First-principles data

Calculations on the ZrCoGe (001) surface (P4/nmm) (12.8 Å thick film) with PET-OMat-S (machine-learned potential) yield a surface energy γ of 1.05 J m-2.
Calculations on the AgS₂ (001) surface (Pa-3) (6.1 Å thick film) with vdW-DF-cx yield a surface energy γ of 0.54 J m-2.